Simulation summary

crystal & space group & system & functional & remark & result \\
\hline
Y4CoGa3 & Pmm2 & - & HISS & - & average DOS within approximately ±0.4 eV of the Fermi level 0.661 states/eV per atom \\
Au3Ag7 & P-1, triclinic & substitutional indium impurity at the gold site (InAu) (next to 10 Ag and 2 Au), substituted fraction x = 1/9 & PET-OMat-S (machine-learned potential) & - & substitution energy -0.14 eV \\
Mg4In3 & Immm & - & MACE-MPA-0 (machine-learned potential) & without LO-TO splitting & ω_max(Γ) 198 cm^-1 \\
NiAu & P4/nmm & (110) surface, 8.0 Å film & HSE06 & doubtful: the cells may be in different spin or electronic states, so their differences needn't come from the stated change & magnetic moment 0.47 Bohr magnetons per atom \\
BaIn2Te4 & P4/nbm, tetragonal & - & r2SCAN & - & unit cell dimension a 8.682 Å; lattice parameter c 7.191 Å \\
2H-tantalum disulfide & P6_3/mmc, hexagonal & substitutional lead impurity at the tantalum site (PbTa), substituted fraction x = 1/8 & HSE06+D3(BJ) & doubtful: it includes the strain energy of another functional's geometry & substitution energy 5.56 eV \\
ScHf4N5 & R-3m, rhombohedral & neutral nitrogen vacancy (VN) (site 3 of 3), 30-atom supercell, elemental reference states & PET-MAD-S 1.6 (machine-learned potential) & - & defect formation energy 4.18 eV \\
YLuH2O2S2 & Pm, monoclinic & - & r2SCAN & - & S-wave velocity of the polycrystalline material 2.687 km/s; Debye temperature derived from elastic moduli 361.8 K \\
Fe2CoB2 & P4/mbm & - & PET-OMat-S (machine-learned potential) & - & incompressibility 234 GPa \\
BeIn2SiN4 & I-42m, tetragonal & - & HSE06 & - & mean atomic volume 11.6 Å3/atom \\
MoBr4 & C2/m & - & TASK & - & magnetic moment 0.20 Bohr magnetons per atom \\
Mg2Sc2Pd & I4/mmm, tetragonal & neutral antisite palladium on the scandium sublattice (PdSc), 25-atom supercell, elemental reference states & rMS-RPBEl & doubtful: it includes the strain energy of another functional's geometry & defect formation energy -0.68 eV \\
W2C & P-31m & In substituting for W, 1 in 18 & LDA & - & average DOS within approximately ±0.4 eV of the Fermi level 0.506 states/eV per atom \\
MgZnO2 & Pmc2_1, orthorhombic & neutral interstitial zinc (Zn_i), 32-atom supercell & r2SCAN & - & largest displacement of a host atom 0.622 Å \\
La5Pd2Au & I4/mcm, tetragonal & neutral palladium vacancy (VPd), 32-atom supercell & r2SCAN & - & average DOS within approximately ±0.4 eV of the Fermi level 1.106 states/eV per atom \\
TaFePd14 & P4/mmm, tetragonal & substitutional indium impurity at the palladium site (InPd) (site 4 of 5), substituted fraction x = 1/28 & MS-PBEl & doubtful: it includes the strain energy of another functional's geometry & substitution energy -0.52 eV \\